DFT results

compound & symmetry & functional & remark & mixing energy relative to Bi$_{2}$Sb$_{2}$Se$_{3}$Te$_{3}$ and Bi$_{2}$Sb$_{2}$Se$_{3}$S$_{3}$ in the R3m structure [meV atom⁻¹] \\
\hline
Bi$_{2}$Sb$_{2}$Se$_{3}$TeS$_{2}$ & No. 6 & PBE & doubtful: it includes the strain energy of another functional's geometry & 3.688 \\